DFT results

r2SCAN+rVV10 gives tetragonal strontium calcium bismuth nitride (Sr₂CaBiN) in P4/mmm a me* (DOS) of 0.16 m₀, an effective density of states in the conduction band at 300 K of 1.6e+18 cm⁻³, a splitting between the lowest and second-lowest conduction bands of 0.23 eV, a hole effective mass of 0.34 m₀, a hole density-of-states effective mass of 0.51 m₀ and an effective valence band density of states (300 K) of 9.2e+18 cm⁻³.

r2SCAN meta-GGA gives trigonal silver indium molybdate in P3̄m1 a me* (DOS) of 7.3 m₀, an effective density of states in the conduction band at 300 K of 4.9e+20 cm⁻³, a splitting between the lowest and second-lowest conduction bands of 0.03 eV, a hole effective mass of 31 m₀, a hole density-of-states effective mass of 31 m₀ and an effective valence band density of states (300 K) of 4.3e+21 cm⁻³.

r2SCAN meta-GGA predicts that Pm3MgAlS7 in P63 has a me* (DOS) of 4.1 m₀, an effective density of states in the conduction band at 300 K of 2.1e+20 cm⁻³, a splitting between the lowest and second-lowest conduction bands of 0.00 eV, a hole effective mass of 1.1 m₀, a hole density-of-states effective mass of 1.6 m₀ and an effective valence band density of states (300 K) of 5.1e+19 cm⁻³.

r2SCAN meta-GGA gives orthorhombic Ba₂TaO₃N in Cmcm a me* (DOS) of 1.1 m₀, an effective density of states in the conduction band at 300 K of 3e+19 cm⁻³, a splitting between the lowest and second-lowest conduction bands of 0.98 eV, a hole effective mass of 0.58 m₀, a hole density-of-states effective mass of 1.8 m₀ and an effective valence band density of states (300 K) of 5.9e+19 cm⁻³.

r2SCAN meta-GGA predicts that monoclinic Cu₂ZrTeSeS in C2/m has a me* (DOS) of 1.1 m₀, an effective density of states in the conduction band at 300 K of 2.8e+19 cm⁻³, a splitting between the lowest and second-lowest conduction bands of 0.46 eV, a hole effective mass of 0.30 m₀, a hole density-of-states effective mass of 0.57 m₀ and an effective valence band density of states (300 K) of 1.1e+19 cm⁻³.

r2SCAN meta-GGA predicts that Rb2Al2As2O7 in P-3m1 has a me* (DOS) of 1.6 m₀, an effective density of states in the conduction band at 300 K of 5.1e+19 cm⁻³, a splitting between the lowest and second-lowest conduction bands of 0.80 eV, a hole effective mass of 8.1 m₀, a hole density-of-states effective mass of 19 m₀ and an effective valence band density of states (300 K) of 2.1e+21 cm⁻³.

r2SCAN+rVV10 predicts that rhombohedral cesium neptunium telluride (CsNpTe₂) in R3̄m has a me* (DOS) of 0.76 m₀, an effective density of states in the conduction band at 300 K of 1.6e+19 cm⁻³, an energy of the next same-spin conduction band above the lowest conduction band of 0.44 eV, an exchange splitting between the conduction band minima of the two spin channels of 0.41 eV, a hole effective mass of 0.70 m₀ and a hole density-of-states effective mass of 0.44 m₀.

r2SCAN+rVV10 predicts that ZnN6O14 in Fdd2 has a me* (DOS) of 27 m₀, an effective density of states in the conduction band at 300 K of 3.5e+21 cm⁻³, a splitting between the lowest and second-lowest conduction bands of 0.00 eV, a hole density-of-states effective mass of 30 m₀, an effective valence band density of states (300 K) of 4.1e+21 cm⁻³ and an energy offset between the first and second valence bands of 0.00 eV.

r2SCAN meta-GGA gives tetragonal intermetallic Nb₂FePtSn₂ in I4̄2d a me* (DOS) of 0.69 m₀, an effective density of states in the conduction band at 300 K of 1.4e+19 cm⁻³, a splitting between the lowest and second-lowest conduction bands of 0.00 eV, a hole effective mass of 1.5 m₀, a hole density-of-states effective mass of 4.9 m₀ and an effective valence band density of states (300 K) of 2.7e+20 cm⁻³.

r2SCAN meta-GGA predicts that Na2NHSO3 in Pccn has a me* (DOS) of 0.76 m₀, an effective density of states in the conduction band at 300 K of 1.7e+19 cm⁻³, a splitting between the lowest and second-lowest conduction bands of 0.10 eV, a hole effective mass of 13 m₀, a hole density-of-states effective mass of 8.7 m₀ and an effective valence band density of states (300 K) of 6.5e+20 cm⁻³.

r2SCAN meta-GGA gives orthorhombic calcium yttrium gold sulfide (CaYAuS₃) in Cmcm a me* (DOS) of 0.80 m₀, an effective density of states in the conduction band at 300 K of 1.8e+19 cm⁻³, a splitting between the lowest and second-lowest conduction bands of 0.07 eV, a hole effective mass of 0.95 m₀, a hole density-of-states effective mass of 1.2 m₀ and an effective valence band density of states (300 K) of 3.1e+19 cm⁻³.

r2SCAN meta-GGA predicts that BaCuIO6 in P312 has a me* (DOS) of 14 m₀, an effective density of states in the conduction band at 300 K of 1.4e+21 cm⁻³, an energy of the next same-spin conduction band above the lowest conduction band of 0.08 eV, a hole effective mass of 12 m₀, a hole density-of-states effective mass of 16 m₀ and an effective valence band density of states (300 K) of 1.7e+21 cm⁻³.

r2SCAN meta-GGA gives monoclinic intermetallic Zr₂CoRhBi₂ in Pm a me* (DOS) of 1.7 m₀, an effective density of states in the conduction band at 300 K of 5.5e+19 cm⁻³, a splitting between the lowest and second-lowest conduction bands of 0.13 eV, a hole effective mass of 0.77 m₀, a hole density-of-states effective mass of 1.2 m₀ and an effective valence band density of states (300 K) of 3.3e+19 cm⁻³.

r2SCAN meta-GGA gives monoclinic cesium tantalum vanadium oxide (CsTaV₂O₈) in P2₁/m a me* (DOS) of 6.0 m₀, an effective density of states in the conduction band at 300 K of 3.7e+20 cm⁻³, a splitting between the lowest and second-lowest conduction bands of 0.00 eV, a hole effective mass of 12 m₀, a hole density-of-states effective mass of 11 m₀ and an effective valence band density of states (300 K) of 8.9e+20 cm⁻³.

r2SCAN+rVV10 predicts that BiSe2 in C2/m has a me* (DOS) of 0.51 m₀, an effective density of states in the conduction band at 300 K of 9.2e+18 cm⁻³, a splitting between the lowest and second-lowest conduction bands of 1.85 eV, a hole effective mass of 0.50 m₀, a hole density-of-states effective mass of 0.97 m₀ and an effective valence band density of states (300 K) of 2.4e+19 cm⁻³.

r2SCAN+rVV10 gives monoclinic C₆H₇NS in Pc a me* (DOS) of 3.0 m₀, an effective density of states in the conduction band at 300 K of 1.3e+20 cm⁻³, a splitting between the lowest and second-lowest conduction bands of 0.66 eV, a hole effective mass of 4.0 m₀, a hole density-of-states effective mass of 5.9 m₀ and an effective valence band density of states (300 K) of 3.6e+20 cm⁻³.

r2SCAN meta-GGA gives monoclinic magnesium cadmium uranium oxide (MgCd₂UO₆) in P2₁/c a me* (DOS) of 26 m₀, an effective density of states in the conduction band at 300 K of 3.3e+21 cm⁻³, a splitting between the lowest and second-lowest conduction bands of 0.00 eV, a hole effective mass of 1.8 m₀, a hole density-of-states effective mass of 2.0 m₀ and an effective valence band density of states (300 K) of 6.9e+19 cm⁻³.

r2SCAN meta-GGA predicts that orthorhombic barium magnesium hydride (BaMgH₄) in Cmcm has a me* (DOS) of 1.3 m₀, an effective density of states in the conduction band at 300 K of 3.5e+19 cm⁻³, a splitting between the lowest and second-lowest conduction bands of 0.45 eV, a hole effective mass of 0.61 m₀, a hole density-of-states effective mass of 0.60 m₀ and an effective valence band density of states (300 K) of 1.2e+19 cm⁻³.

r2SCAN+rVV10 gives tetragonal rubidium lithium copper selenide (RbLi₂CuSe₂) in I4/mmm a me* (DOS) of 0.41 m₀, an effective density of states in the conduction band at 300 K of 6.7e+18 cm⁻³, a splitting between the lowest and second-lowest conduction bands of 1.26 eV, a hole effective mass of 1.1 m₀, a hole density-of-states effective mass of 2.2 m₀ and an effective valence band density of states (300 K) of 8.1e+19 cm⁻³.

r2SCAN+rVV10 predicts that triclinic sodium samarium chloride (NaSmCl₄) in P1̄ has a me* (DOS) of 2.8 m₀, an effective density of states in the conduction band at 300 K of 1.2e+20 cm⁻³, a splitting between the lowest and second-lowest conduction bands of 0.48 eV, a hole effective mass of 4.7 m₀, a hole density-of-states effective mass of 6.4 m₀ and an effective valence band density of states (300 K) of 4.1e+20 cm⁻³.

r2SCAN meta-GGA gives orthorhombic Sn₃SbF₉ in Pbcm a me* (DOS) of 1.1 m₀, an effective density of states in the conduction band at 300 K of 2.7e+19 cm⁻³, a splitting between the lowest and second-lowest conduction bands of 0.10 eV, a hole effective mass of 1.6 m₀, a hole density-of-states effective mass of 1.8 m₀ and an effective valence band density of states (300 K) of 6.1e+19 cm⁻³.

r2SCAN meta-GGA gives enargite-type copper selenophosphate a me* (DOS) of 0.11 m₀, an effective density of states in the conduction band at 300 K of 9.4e+17 cm⁻³, a splitting between the lowest and second-lowest conduction bands of 0.32 eV, a hole effective mass of 0.68 m₀, a hole density-of-states effective mass of 0.87 m₀ and an effective valence band density of states (300 K) of 2e+19 cm⁻³.

r2SCAN+U gives monoclinic ferrous molybdate in P2₁/c a me* (DOS) of 12 m₀, an effective density of states in the conduction band at 300 K of 1e+21 cm⁻³, an energy of the next same-spin conduction band above the lowest conduction band of 0.00 eV, a hole effective mass of 28 m₀, a hole density-of-states effective mass of 14 m₀ and an effective valence band density of states (300 K) of 1.3e+21 cm⁻³.

r2SCAN+U predicts that trigonal Sr₃VSi₂O₈ in P3̄m1 has a me* (DOS) of 0.45 m₀, an effective density of states in the conduction band at 300 K of 7.7e+18 cm⁻³, an energy of the next same-spin conduction band above the lowest conduction band of 0.76 eV, a hole effective mass of 7.4 m₀, a hole density-of-states effective mass of 9.4 m₀ and an effective valence band density of states (300 K) of 7.3e+20 cm⁻³.